Computed values

Q: What does r2SCAN+rVV10 give for the reaction [C6H6N]* + HfI4 → I* + [C6H6N]HfI3* at a full inhibitor layer of aniline (bound by aniline → C6H6N* + ½ H2; 2.7 per nm²) on bare tungsten(110) (supercell area of 1.48 nm²)?
A: The Bader atomic charge of the W atom taking part in the reaction, at the transition state is 0.16 e, the Bader atomic charge of the N atom taking part in the reaction, at the transition state is -1.24 e, the Bader atomic charge of the Hf atom taking part in the reaction, at the transition state is 2.05 e and the Bader atomic charge of the I atom taking part in the reaction, at the transition state is -0.52 e.